DFT results

According to GGA-PBEsol, vacancy-mediated Fe diffusion on the La sublattice in hexagonal lanthanum oxide in P-3m1 (path: the lowest for long-range travel within one plane, charge -3) (remark: a rival form or path lies close; the supercell may bias an open shell's anisotropy; not checked against measurements) has a slope of the migration barrier with tensile biaxial strain in the (001) plane of 66 meV/%, a slope of the migration barrier with tensile strain under uniaxial stress along [100] (minimum over orientations) of -9 meV/% and a slope of the migration barrier with tensile strain under uniaxial stress along [100] (maximum over orientations) of 32 meV/%.